Computed values

Calculations on Ag2Ni2AsO6 in C2/m with r²SCAN+U yield a n(Ag 4d) per atom summed over filled states of 9.7, a barycentre of the filled part of the Ag 4d band referenced to the Fermi energy of -2.98 eV, a n(Ni 3d) per atom summed over filled states of 8.2, a barycentre of the filled part of the Ni 3d band referenced to the Fermi energy of -2.99 eV, a n(As 4s) per atom summed over filled states of 0.7 and a barycentre of the filled part of the As 4s band referenced to the Fermi energy of -9.93 eV. Calculations on Ca3Cu6As5 in Pmmn with r2SCAN meta-GGA yield a n(Cu 3d) per atom summed over filled states of 9.8, a barycentre of the filled part of the Cu 3d band referenced to the Fermi energy of -3.20 eV, a n(As 4s) per atom summed over filled states of 1.7, a barycentre of the filled part of the As 4s band referenced to the Fermi energy of -11.31 eV, a n(As 4p) per atom summed over filled states of 4.4 and a barycentre of the filled part of the As 4p band referenced to the Fermi energy of -3.35 eV.